{"compound": "ordered Hf0.5Ti0.5O2 (100)", "space_group": "P-421m, #113", "system": "film thickness 4.7 Å", "method": "DFT-LDA", "ionization potential (IP) [eV]": 8.11}
{"compound": "ordered Sn0.5Ge0.5", "space_group": "P-3m1, #164", "method": "DFT (PBEsol)", "E_f [eV per atom]": 0.12}
{"compound": "C5 Mo2 Si3", "space_group": "Imm2, #44", "method": "DFT (PBEsol)", "electronic density of states near the Fermi level (within about 0.4 eV) [states/eV per atom]": 0.407}
{"compound": "rhombohedral LaAlO3", "space_group": "R-3c", "method": "DFT (PBE)", "remark": "doubtful: it includes the strain energy of another functional's geometry", "E_f [eV per atom]": -3.27, "measured": "formation enthalpy -1801.6 kJ/mol, or -3.7345 eV/atom (perovskite, 298 K)"}
{"compound": "As2 Ga6 P3 Sb1", "space_group": "P3m1, #156", "system": "neutral Ga monovacancy (next to 4 P), 36-atom simulation cell", "method": "DFT (PBE)", "average outward displacement of the defect's nearest neighbors [Å]": -0.087, "largest host-atom relaxation distance [Å]": 0.222}
{"compound": "Ga1 In2 Se1 Te2", "space_group": "P3m1, #156", "system": "Ge on the Ga site, 1 out of 4", "method": "DFT (PBEsol)", "electronic density of states near the Fermi level (within about 0.4 eV) [states/eV per atom]": 0.416}
{"compound": "Hf4TiN5", "space_group": "R-3m", "method": "DFT-LDA", "electronic density of states near the Fermi level (within about 0.4 eV) [states/eV per atom]": 0.332}
{"compound": "Ba1 Bi1 Sr1 (100)", "space_group": "Imm2, #44", "system": "film thickness 10.3 Å", "method": "PBE+D3", "WF [eV]": 2.27}